Computed values

Formula & Case & Functional & Remark & Result \\
\hline
SiN adsorbed on Ru(10-15) & - & rev-vdW-DF2 & this method missed its lab check & formation energy (against NH3(g), SiH4(g) and H2(g)) -1.94 eV \\
N on O's site in amorphous InGaZnO4 of low density (4.75 g/cm³) & mean over sites, Fermi level at the conduction band minimum, against ½N2 and ½O2 & HISS & a learned potential made the glass; not checked against measurements, and a related check on crystals missed & formation energy (charge +1) 6.45 eV; formation energy (charge -1) 3.81 eV \\
CH$_{2}$CH on CH-precovered Ir(111) (7.8 CH/nm²) & A = 1.03 nm² & r²SCAN+rVV10//rev-vdW-DF2 & the same calculation in rev-vdW-DF2 missed its lab check on clean surfaces & formation energy (against CH4(g) and H2(g)) 1.82 eV \\
Mo(cyclo[C(CHCH$_{3}$)CHCHCHCHCH]) on the Mo(110) surface & - & optB88-vdW//rev-vdW-DF2 & the same calculation in rev-vdW-DF2 missed its lab check & formation energy (against Mo(s), CH4(g) and H2(g)) 6.28 eV \\
cyclo[CCHCHCHCHCH](ads) on Rh(211) & - & rev-vdW-DF2 & this method missed its lab check & formation energy (against CH4(g) and H2(g)) 4.61 eV \\
OH/NiSi(010) (Ni/Si-terminated, axis convention b < a < c) & - & rev-vdW-DF2 & this method missed its lab check & formation energy (against H2O(g) and H2(g)) -1.19 eV \\
Al(C$_{2}$H$_{5}$)$_{3}$Br adsorbate on Al$_{3}$Ti(110), Al-terminated & - & optB88-vdW//rev-vdW-DF2 & the same calculation in rev-vdW-DF2 missed its lab check & formation energy (against Al(s), HBr(g), CH4(g) and H2(g)) 1.52 eV \\